Computed values

perovskite CaTiO<sub>3</sub> with 1 Ca replaced by La and 1 Ti by Ga in a supercell of 8 formula units (one quasi-random cell, stress-free, space group P1) was studied in r2SCAN+rVV10 (remark: not checked against measurements), where its effective coordination number (ECN) of lanthanum equals 8.4, its maximum displacement of lanthanum atoms from their ideal sites equals 0.15 Å, its average bond length d<sub>av</sub> of Ti equals 1.951 Å, its length of the shortest bond to any titanium atom equals 1.896 Å, its effective coordination number (ECN) of titanium equals 5.9 and its maximum displacement of titanium atoms from their ideal sites equals 0.07 Å. Within r2SCAN+rVV10, polar orthorhombic (Pca21) ZrO2 with La on 6.25% of the cation sites, Gd on 6.25% of the cation sites and compensating vacancies on 3.12% of the O sites (stress-free, one quasi-random Zr28La2Gd2O62 cell) (remark: the polar phase is strongly distorted) is found to have an effective CN of La of 6.9, an average first-shell bond length of La of 2.416 Å, an effective CN of Zr of 6.5, an average first-shell bond length of Zr of 2.141 Å, an effective CN of Gd of 7.0 and an average first-shell bond length of Gd of 2.330 Å. Within r2SCAN+rVV10, tetragonal (P42/nmc) HfO2 with La on 12.5% of the cation sites and compensating vacancies on 3.12% of the O sites (clamped to the polar phase's (001) plane at -2% biaxial strain, in its own lowest orientation, one quasi-random Hf28La4O62 cell) (remark: the tetragonal cell is distorted, and is tetragonal only on average) is found to have an effective CN of La of 7.5, an average first-shell bond length of La of 2.427 Å, an effective CN of Hf of 6.6, an average first-shell bond length of Hf of 2.129 Å, an effective CN of O of 3.3 and an average first-shell bond length of O of 2.144 Å. monoclinic P21/c Hf<sub>0.5</sub>Zr<sub>0.5</sub>O<sub>2</sub> with 12.5% cation-site La doping and 3.12% of O sites vacant for charge compensation (stress-free, one quasi-random Hf14Zr14La4O62 cell) was studied in r2SCAN+rVV10, where its effective CN of La equals 6.6, its average first-shell bond length of La equals 2.395 Å, its effective CN of Hf equals 6.4, its average first-shell bond length of Hf equals 2.123 Å, its effective CN of Zr equals 6.5 and its average first-shell bond length of Zr equals 2.140 Å. antipolar orthorhombic (Pbca) ZrO2 with La on 6.25% of the cation sites and compensating vacancies on 1.56% of the O sites, with the dopants filling adjacent cation planes in turn, normal to the polar phase's c axis (stress-free, Zr30La2O63 cell) was studied in r2SCAN+rVV10, where its effective CN of La equals 6.1, its average first-shell bond length of La equals 2.365 Å, its effective CN of Zr equals 6.8, its average first-shell bond length of Zr equals 2.150 Å, its effective CN of O equals 3.4 and its average first-shell bond length of O equals 2.154 Å. Within r2SCAN+rVV10, HfO<sub>2</sub> in the monoclinic P21/c phase with cation-site fractions of 6.25% La and 6.25% Al and a compensating O-site vacancy fraction of 3.12% (stress-free, one quasi-random Hf28La2Al2O62 cell) is found to have an effective CN of La of 6.9, an average first-shell bond length of La of 2.398 Å, an effective CN of Hf of 6.5, an average first-shell bond length of Hf of 2.121 Å, an effective CN of Al of 4.6 and an average first-shell bond length of Al of 1.893 Å. Within r2SCAN+rVV10, Hf<sub>0.5</sub>Zr<sub>0.5</sub>O<sub>2</sub> in the centrosymmetric orthorhombic Pbcn structure with lanthanum substituting for 6.25% of the cations and fluorine for 3.12% of the anions (stress-free, one quasi-random Hf15Zr15La2O62F2 cell) is found to have an effective CN of La of 6.2, an average first-shell bond length of La of 2.374 Å, an effective CN of Hf of 5.8, an average first-shell bond length of Hf of 2.084 Å, an effective CN of Zr of 5.7 and an average first-shell bond length of Zr of 2.093 Å. polar orthorhombic (Pca21) Hf0.5Zr0.5O2 with La on 6.25% of the cation sites and compensating vacancies on 1.56% of the O sites (clamped to the polar phase's (111) plane at +2% biaxial strain, in its own lowest orientation, one quasi-random Hf15Zr15La2O63 cell) was studied in r2SCAN+rVV10, where its effective CN of La equals 6.6, its average first-shell bond length of La equals 2.411 Å, its effective CN of Hf equals 6.6, its average first-shell bond length of Hf equals 2.142 Å, its effective CN of Zr equals 6.4 and its average first-shell bond length of Zr equals 2.148 Å. Within r2SCAN+rVV10, monoclinic (P21/c) HfO2 with La on 6.25% of the cation sites and compensating vacancies on 1.56% of the O sites (clamped to the polar phase's (001) plane at -1% biaxial strain, in its own lowest orientation, one quasi-random Hf30La2O63 cell) is found to have an effective CN of La of 6.0, an average first-shell bond length of La of 2.349 Å, an effective CN of Hf of 6.6, an average first-shell bond length of Hf of 2.117 Å, an effective CN of O of 3.3 and an average first-shell bond length of O of 2.122 Å. Within r2SCAN+rVV10, t-HfO<sub>2</sub> (space group P42/nmc) co-doped with 12.5% La and 6.25% Ce on cation sites plus 3.12% compensating V_O per O site (stress-free, one quasi-random Hf26La4Ce2O62 cell) (remark: the tetragonal cell is distorted, and is tetragonal only on average) is found to have an effective CN of La of 7.3, an average first-shell bond length of La of 2.431 Å, an effective CN of Hf of 6.6, an average first-shell bond length of Hf of 2.135 Å, an effective CN of Ce of 7.1 and an average first-shell bond length of Ce of 2.320 Å.